crystal, system, method, remark, result
gas-phase reaction RuHF4 → RuF3 + HF, -, ωB97M(2)//PBE0-D3(BJ), not checked against measurements, ΔrH(298 K) -11.6 kJ mol⁻¹
reaction Al(N(CH3)2)(iPr-amd)* → Al(iPr-amd)* + N(CH3)2* on Al/Ni-terminated NiAl(110), "iPr-amd: N,N'-diisopropylacetamidinate", RPBE//rev-vdW-DF2, this method puts whole depositions too far uphill, reaction energy at infinite separation of the adsorbed species 0.46 eV